compound  space group  case  theory  mean electron effective mass [electron masses]
Ca2AuO2Cl  R-3m  -2% biaxial strain in the (0001) plane  DFT (LDA)  0.47
C$_{30}$H$_{18}$  C2/c  under 8 GPa  non-SCC DFTB+LJ (tight binding)  2.22
KAsZr$_2$O$_6$  Amm2  under 6 GPa  WC  0.94
Mg$_2$PbSe$_2$Te  Cmc2$_1$  -  DFT-PBEsol  0.28
CaIn$_2$Se$_4$  P$\bar{4}$2m  -  PBEsol+D3(BJ)  0.17
CaAl$_2$Te$_4$  I422  biaxial ε$_∥$ = +3%, (110) plane  DFT-r2SCAN  0.32
C$_{20}$H$_{10}$N$_2$  P$\bar{1}$  under 4 GPa  SCC-DFTB+LJ (tight binding)  8.34
K2SiAs2  Ibam  -  DFT-PBEsol  0.79